{"compound": "bilayer of α-In2Se3-type In2S3 (fourfold side up) on α-In2Se3-type In2S3 (fourfold side down) in AbBcA AcBbA stacking", "system": "at 4 GPa vertical pressure, sites listed from the bottom up, capitals for anions", "method": "optB86b-vdW", "remark": "not checked against measurements; a layer's own planes slip at some shifts, so it may keep its form only by symmetry", "energy (enthalpy) relative to AbBcA BaCcB stacking [meV per unit cell]": 350.35, "vertical distance between the nearest atomic planes of adjacent layers [angstrom]": 3.230}